RuGaGe [F-43m, No. 216] by HSE06 hybrid DFT -> elastic constant C44 26.28 GPa, Poisson's ratio (Hill average) 0.434, longitudinal speed of sound in a polycrystal 4.611 km/s, transverse speed of sound in a polycrystal 1.572 km/s, elastic Debye temperature 208.9 K
ordered Cd0.75Zn0.25S0.25Te0.75 [P3m1, No. 156] by PET-OMat-S+D3(BJ) (machine-learned potential) -> elastic constant C44 10.83 GPa, Poisson's ratio (Hill average) 0.360, longitudinal speed of sound in a polycrystal 3.376 km/s, transverse speed of sound in a polycrystal 1.581 km/s, elastic Debye temperature 169.5 K